Calculated properties

compound, symmetry, system, theory, VBM depth below vacuum [eV]
CuAlTeS, Cc, "(11-1) surface, ending in S over Al, from the bulk band edges", r²SCAN, 5.13